According to r2SCAN, Cs<sub>2</sub>PbSi [I-4c2, No. 120] has a bulk modulus of 12 GPa.
According to r2SCAN, Li3Ti5N8 [R-3m] has a bulk modulus of 201 GPa.
At the PBEsol level, ErLuTe<sub>2</sub> [R-3m, No. 166] shows a bulk modulus of 73 GPa.
According to r2SCAN+rVV10, Sc<sub>3</sub>In<sub>3</sub>Te<sub>4</sub>I<sub>4</sub> [R3m, No. 160] has a bulk modulus of 25 GPa.